Calculated properties

r2SCAN+rVV10 predicts that the reaction Si-O-H* + Sn(NMe2)4 → Si-O-Sn(NMe2)3* + HNMe2 (next cycle's ligand exchange; following O-H* + SiCl4 → O-SiCl3* + HCl and then O-SiCl3* + H2O → O-SiCl2(OH)* + HCl and then O-SiCl2(OH)* + H2O → O-SiCl(OH)2* + HCl and then O-SiCl(OH)2* + H2O → O-Si(OH)3* + HCl; the grafted Si is bonded to one O of the surface) on (101) surface of α-cristobalite SiO$_2$ with 4.9 Q³ silanols per nm² (lateral cell size 1.63 nm²) (remark: charges from the smooth valence density) has a net charge on the reacting O atom from Bader analysis of the transition state of -1.50 e, a net charge on the reacting H atom from Bader analysis of the transition state of 0.60 e, a net charge on the reacting Sn atom from Bader analysis of the transition state of 2.11 e and a net charge on the reacting N atom from Bader analysis of the transition state of -1.25 e.
r2SCAN meta-GGA predicts that a Zn atom (bonded to 4 O; 3.90 Å from the defect) at an O vacancy with one H 4.2 Å away (charge -1; as H on metal; the missing O was bonded to 2 In and 2 Zn; the metals nearest to the vacant site are In at 1.6 Å, Zn at 2.0 Å, Zn at 2.5 Å, In at 3.1 Å and Zn at 3.3 Å) in amorphous indium-zinc oxide (1:2 In:Zn) (remark: such values missed their lab check; a learned potential made the glass; it may ionize in a larger cell; metals trap two of the electrons, and in HSE06 such forms are almost never as stable as charge +1) has a ⁶⁷Zn C_Q of 16.7 MHz and an electric field gradient asymmetry parameter of 0.85.
RPBE on rescaled r2SCAN geometries predicts that an added hydrogen atom in amorphous Ru$_{80}$P$_{20}$ (average over simulation cells, zero-point energy not included) (remark: the same calculation in r2SCAN missed its lab check on diffusion barriers; for H in metallic glasses such barriers are mostly above the measured ones; a learned potential made the glass) has a permeation activation energy (per atom, referenced to gas-phase H$_2$) of 0.74 eV and an E$_a$ for diffusion of 0.60 eV.
DFT (PBEsol) predicts that P42/nmc tetragonal HfO$_2$ containing 3.12% lanthanum and 3.12% vanadium on the metal sites (fully relaxed, single Hf$_{30}$LaVO$_{64}$ SQS) (remark: not checked against measurements; the tetragonal cell is distorted, and is tetragonal only on average) has a pseudocubic lattice parameter, shortest axis of 5.067 angstrom, a b$_{pc}$ (a$_{pc}$ ≤ b$_{pc}$ ≤ c$_{pc}$) of 5.077 angstrom and a longest pseudocubic lattice constant of 5.210 angstrom.
r2SCAN meta-GGA predicts that a vacancy of O next to interstitial H in alpha-quartz GeO2 (P3121) (charge +1, C1 symmetry, local vibrational mode: the 3rd highest of 4, a bend or wag of H across its bond to O, in a phonon gap) has a fractional contribution of the defect's hydrogen atom to the kinetic energy of the mode of 0.78, a kinetic energy fraction of the mode localized on an O atom near the defect of 0.11, a normalized kinetic energy distribution (KED) weight in the mode for a neighboring O atom 1.00 Å away from the defect's H of 0.05 and an angle between the c axis and the displacement of the defect H atom of 39 degrees.
r2SCAN+rVV10 predicts that a 6-layer stack of BN in Ab Bc Ca Bc Ca Ab stacking (atomic planes listed from the bottom, A/B/C for anions and a/b/c for cations) has a lattice constant (fixed at the monolayer value) of 2.498 angstrom, a potential step (top vacuum minus bottom vacuum) of 363.5 mV and a P_2D (out of plane, positive upward) of 3.218 pC/m.
r2SCAN+rVV10//rev-vdW-DF2 predicts that the reaction Rh(acac)(CO)2* → Rh(acac)(CO)* + CO* on Rh(211) precovered with 1.7 acac per nm² (1.78 nm² cell, acac: acetylacetonate) (remark: the same calculation in rev-vdW-DF2 missed its lab check on clean surfaces' barriers; the slab's lower magnetic state isn't used; it binds differently on the clean surface) has an E$_{TS}$(covered) − E$_{TS}$(clean), both relative to the gas phase of 1.41 eV.
r2SCAN meta-GGA predicts that W substituting for Si at the coincidence interface of Si-terminated CoSi2(111) with Ru(0001) (one solute atom per 0.86 nm², matched at 7:13 surface cells, rotated by 5.2°, Ru strained by 2% and 2%) (remark: this method missed its lab check; an idealized interface, with no sites tried inside the Ru; the conductor would break within itself first) has an effect of solute on work of separation, per solute atom, Rice-Wang (positive = cohesion-enhancing, negative = embrittling), CoSi$_2$-side fracture surface carrying the solute of -0.34 eV and a change in ideal work of separation per unit area on solute segregation, solute remaining on the CoSi$_2$ surface of -0.06 J/m².
r2SCAN meta-GGA predicts that a Ga atom (bonded to 4 O; 3.28 Å from the defect) at an O vacancy (charge 0; the missing O was bonded to 1 In and 2 Ga; nearest metals Ga at 1.5 Å, In at 1.9 Å, Ga at 2.4 Å, Ga at 3.3 Å and Ga at 3.7 Å) in amorphous mixed oxide of indium, gallium and zinc in the atomic proportions 2:3:1 (remark: such values missed their lab check; a learned potential made the glass) has a C_Q(⁷¹Ga) of 30.1 MHz and an electric field gradient asymmetry parameter of 0.54.
DFT (PBEsol) predicts that aluminum atoms randomly occupying zirconium lattice sites in AlZr$_3$ (No. 221) (c = 5.8/100 per lattice site, or 8% relative to Zr sites only) has a mass per unit volume of 5.94 g/cc and a volume change relative to the perfect crystal with the same number of lattice sites (uncertainty at least 0.5 percentage points) of -1.6 %.
HSE06 on r2SCAN geometries predicts that an O atom (bonded to 3 Ga; 3.46 Å from the defect) at interstitial H (charge -1; as H on metal; nearest metals Ga at 1.6 Å, Ga at 1.8 Å, Ga at 3.3 Å, Ga at 3.3 Å and Ga at 3.4 Å) in a-Ga$_2$O$_3$ (remark: such values missed their lab check; a learned potential made the glass; usually not the lowest form at this charge) has a ¹⁷O quadrupole coupling C_Q (eQV_zz/h) of 5.82 MHz.
HSE06 hybrid DFT gives H at an interstitial site in amorphous In-Sn-Zn oxide (In:Sn:Zn = 1:1:1 at. ratio) (mean over 4 sites with 1 In + 1 Sn + 1 Zn around the hydroxyl's O, Fermi level at the conduction band minimum, against ½H2) (remark: a learned potential made the glass; not checked against measurements) a ΔE$_f$ (charge +1) of -1.07 eV.
DD-r2SCAN predicts that the complex formed by a C self-interstitial and a substitutional Ge dopant in diamond (C) (ground-state structure at each charge state q) has a minimum principal component of the elastic dipole tensor, charge state +1, Fermi level at the valence band maximum (positive for expansion) of 43.2 eV, an elastic dipole tensor, middle principal component, q = +1, E$_F$ at VBM, positive if the defect expands the lattice of 53.3 eV and a highest principal component of the elastic dipole tensor, P$_{max}$ (charge state +1, Fermi level at the valence band maximum, positive for expansion of the host) of 89.8 eV.
r2SCAN meta-GGA predicts that GaSb (No. 216) (uniaxial tension along [111] superimposed on a constant hydrostatic pressure of 4 GPa, other stress components relaxed, stress and strain relative to the hydrostatic state) (remark: not checked against measurements) has a theoretical tensile strength, taken at the first true-stress peak of 14.6 GPa and an engineering strain at the peak of the tensile stress–strain curve of 20 %.
PBEsol on r2SCAN geometries gives Fe on the Si site in IrSi (No. 62) (element-rich limits at μ$_i$ = μ$_i$(pure element) or where a vacancy formation energy reaches zero, other compounds neglected) (remark: not checked against measurements) a solution energy of Fe under Ir-rich conditions, relative to bulk Fe of 1.35 eV and a solution energy of Fe under Si-rich conditions, relative to bulk Fe of 2.80 eV.
TASK on r2SCAN geometries predicts that the F-43m ZnSe host with lithium incorporated at 1.56% of the zinc lattice positions (3.4×10²⁰ cm⁻³) (neutral dopants in a periodic supercell, undoped r2SCAN lattice parameters, without SOC) (remark: not checked against measurements) has an impurity scattering potential for holes (rms matrix element times cell volume) at q = 0.48 Å⁻¹ and 0.13 eV from the valence band edge of 25 eV Å³.